DFT results

Formula & Space group & Case & Method & Remark & Result \\
\hline
LiAs (lithium monoarsenide) & No. 14 & neutral arsenic monovacancy (site 1 of 2), 32 atoms per supercell & optB86b-vdW & - & calculated largest gap near E$_{F}$ 0.227 eV; calculated E$_{LUMO}$ − E$_{HOMO}$ 0.000 eV \\
HfGeN$_{2}$O & No. 9 & - & GGA-PBEsol & doubtful & m$_{h}$* (harmonic average over directions) 2.923 m_0 \\
TiAu$_{3}$NaTe$_{4}$ & No. 215 & - & HSE & - & formation energy -0.52 eV/atom \\
MgLaAg2 & P63/mmc & (10-10) surface, 8.3 Å film & GGA-PBEsol & - & surface energy γ 1.17 J m-2 \\
SnW$_{2}$S$_{4}$Se$_{2}$ & - & neutral tungsten monovacancy (next to 3 S and 3 Se) in a sheet, 27 atoms per supercell & PBE0@PBE & - & calculated largest gap near E$_{F}$ 1.553 eV; calculated E$_{LUMO}$ − E$_{HOMO}$ 1.553 eV \\
Ta2Co3Sn & - & (10-10) film, about 13 Å thick (on the ordered crystal's own axes) & LDA & - & electronic density of states near the Fermi level (within about 0.2 eV) 1.301 states/eV per atom \\
half-Heusler IrTiAs(110) & - & 10.4 Å thin film & vdW-DF3-opt1 & - & workfunction 4.43 eV \\
Pt$_{2}$Hf$_{2}$S$_{3}$Se$_{5}$ & No. 8 & freestanding sheet, 2 monolayers & r2SCAN+D3(BJ) & doubtful & valence band maximum below the vacuum level 5.68 eV \\
Sc$_{4}$Sb$_{2}$PS & No. 10 & - & GGA-PBEsol & - & electronic density of states near the Fermi level (within about 0.4 eV) 0.385 states/eV per atom \\
Al$_{3}$In$_{4}$As$_{6}$Sb & No. 8 & neutral arsenic monovacancy (site 3 of 6), 42 atoms per supercell & r²SCAN & - & average outward breathing displacement of the defect's nearest neighbours -0.356 Å; largest host-atom relaxation distance 0.404 Å \\
Al$_{7}$Ni$_{4}$CoPt$_{2}$ & No. 6 & - & SevenNet-l3i5 (machine-learned potential) & doubtful: it relaxed to a cell whose proportions differ from the given one's by over 8% & S-wave velocity of the polycrystalline material 2.040 km/s; θ$_{D}$ from the mean sound velocity 293.8 K \\
Ni$_{4}$PtSc$_{5}$(101) & No. 123 & 9.3 Å thin film & HSE & doubtful: it includes the strain energy of another functional's geometry & surface energy γ 1.82 J m-2 \\
Mo$_{3}$AsP$_{2}$ & No. 155 & - & SevenNet-l3i5 (machine-learned potential) & - & S-wave velocity of the polycrystalline material 2.984 km/s; θ$_{D}$ from the mean sound velocity 402.2 K \\
InBi$_{3}$S$_{6}$ & No. 36 & selenium-on-sulfur substitution (site 1 of 4), 1/24 substitution & r²SCAN & - & energy of substitution 0.15 eV \\
FeSr$_{2}$BaO$_{5}$(010) & No. 71 & 5.8 Å thin film & HSE & doubtful: it includes the strain energy of another functional's geometry & surface energy γ 1.00 J m-2 \\
BiSnCu$_{2}$(10-10) & No. 164 & 3.7 Å thin film & GGA-PBEsol & - & surface energy γ 0.59 J m-2 \\
AgPd$_{8}$ & No. 139 & - & PET-OMAD-S (machine-learned potential) & - & stiffness matrix element C44 66.04 GPa; Poisson's ratio (Hill) 0.402; v$_{L}$ (polycrystal) 4.457 km/s; S-wave velocity of the polycrystalline material 1.805 km/s; θ$_{D}$ from the mean sound velocity 248.3 K \\
BaMgAu & - & (101) film, about 12 Å thick (on the ordered crystal's own axes), with Si for the outermost Au & GGA-PBEsol & - & electronic density of states near the Fermi level (within about 0.2 eV) 0.685 states/eV per atom \\
α-tantalum & - & - & optB88-vdW & - & electronic density of states near the Fermi level (within about 0.4 eV) 1.352 states/eV per atom \\
InCuRhZr(110) & No. 216 & 11.3 Å thin film & r2SCAN+D3(BJ) & - & electronic density of states near the Fermi level (within about 0.2 eV) 0.610 states/eV per atom \\
AlGa$_{3}$N$_{3}$P & No. 6 & neutral gallium monovacancy (site 3 of 3), 32 atoms per supercell & GGA-PBEsol & doubtful: the moment doesn't fit the electron count, so bands are partly filled on this k-mesh & net spin magnetisation per cell 0.778 μ_B; largest on-site spin moment 0.211 μ_B \\
BaCuSi & P-6m2 & (11-20) surface, 12.3 Å film & AM05 & - & calculated VBM–CBM gap 0.00 eV \\
Ag$_{2}$RhMg$_{3}$ & No. 123 & - & MS1 & doubtful: it includes the strain energy of another functional's geometry & formation energy -0.39 eV/atom \\
Zr$_{4}$Sb$_{2}$AsP & No. 164 & neutral antimony monovacancy, 32 atoms per supercell & HSE & - & electronic density of states near the Fermi level (within about 0.4 eV) 0.321 states/eV per atom \\
AlNb$_{2}$C MAX phase & - & manganese-on-aluminum substitution, 1/8 substitution & HSE & - & electronic density of states near the Fermi level (within about 0.4 eV) 0.310 states/eV per atom; near-E$_{F}$ spin polarization 2.49 %; net spin magnetisation per cell 4.228 μ_B; largest on-site spin moment 4.447 μ_B \\
LiAg4Zn4 & I4/mmm & - & r²SCAN & - & electronic density of states near the Fermi level (within about 0.4 eV) 0.251 states/eV per atom \\
RhMoZrHf & No. 216 & silver-on-rhodium substitution, 1/8 substitution & LDA & doubtful: it includes the strain energy of another functional's geometry & energy of substitution 1.53 eV \\
NiCo$_{2}$(100) & No. 139 & 4.9 Å thin film & LDA & doubtful: it includes the strain energy of another functional's geometry & surface energy γ 3.33 J m-2 \\
orthorhombic nickel diselenide(001) & - & 7.3 Å thin film & LDA & - & workfunction 4.93 eV \\
NaScBi2O6 & R3 & neutral Sc-on-Bi antisite (site 2 of 2), 30-atom cell & HSE & - & average outward breathing displacement of the defect's nearest neighbours -0.189 Å; largest host-atom relaxation distance 0.251 Å \\
Cr$_{2}$Ti & - & (10-10) slab, roughly 8 angstroms thick & HSE & - & calculated VBM–CBM gap 0.00 eV \\
BaSn2Te3 & Pmc21 & neutral Sn-on-Te antisite (next to 2 Ba and 4 Sn), 24-atom cell, from the pure elements & MS1 & doubtful: it includes the strain energy of another functional's geometry & formation energy E$_{f}$ 2.04 eV \\